Computed values

| compound | case | method | remark | min(apc, bpc, cpc) [Å] | intermediate pseudocubic lattice parameter [Å] | pseudocubic long-axis length [Å] |
|---|---|---|---|---|---|---|
| Ba-doped antipolar orthorhombic Pbca ZrO2 with 3.12% Ba on the cation sites and 1.56% charge-compensating O vacancies on the O sites | in-plane cell vectors of the polar phase's (001) plane scaled by -3% biaxial strain, own orientation of lowest energy, one special quasi-random Zr31BaO63 cell | r2SCAN+rVV10 | not checked against measurements | 4.910 | 5.133 | 5.328 |